Simulation summary

Task: estimate the DFT (r2SCAN) result for the complex formed by a C-for-O substitution and a Cl-for-O substitution in monoclinic zirconia (charge +3, on the O site with 3 Zr at 2.05 to 2.16 Å, atom: Zr with 5 O at 2.04 to 2.21 Å, 1 Cl at 2.45 Å and 1 C at 2.52 Å, 2.2 Å from the defect).
Answer: ground-state Bader charge of Zr 2.53 e and Zr Bader charge variation ΔQ with respect to the perfect lattice -0.13 e